{"formula": "As₂Te₂Se", "sg": "R3̄m, No. 166", "xc": "a fit to the RPA's screening (on r2SCAN's bands)", "inverse screening length μ [Å⁻¹]": 1.21}
{"formula": "ZnAlON", "sg": "R3m", "case": "temperature: 300, grain: 20", "xc": "Boltzmann equation in PET-MAD, on a structure that the potential relaxed and DFT didn't", "mean LTC in 20 nm grains at 300 K from Boltzmann transport calculations using a machine-learned force field [W m-1 K-1]": 13.77}
{"formula": "Ni₁₁O₁₂", "sg": "P3̄m1, No. 164", "xc": "r2SCAN+U", "maximum local magnetic moment [Bohr magnetons]": 1.69, "Js [T]": 0.21, "abs((N_↑ − N_↓)/(N_↑ + N_↓)) at EF [%]": 48, "energy of the lowest non-ferromagnetic order relative to the ferromagnetic state [meV per magnetic atom]": -55}
{"formula": "ZnCo₂S₃", "sg": "I4̄m2, No. 119", "xc": "HSE06", "calculated bandgap energy [eV]": 2.74}
{"formula": "CsKFe2Si2O8", "sg": "P21", "xc": "r2SCAN+U+rVV10, for one domain at 0 K", "magnitude of the longitudinal piezoelectric coefficient d33 along c [pC/N]": 0.0}
{"formula": "TiMoSi₄", "sg": "Cccm, No. 66", "xc": "PBEsol", "total magnetic moment per atom [μB/atom]": 0.00}
{"formula": "BaY2Au2ZnSb4", "sg": "I-42d", "xc": "r²SCAN", "cell volume per atom [Å3/atom]": 26.1}
{"formula": "pyrite-type MgTe₂", "case": "element: Te", "xc": "r2SCAN+rVV10, harmonic", "square root of the one-axis MSD of tellurium atoms at 298 K from vdW-corrected r²SCAN [Å]": 0.102}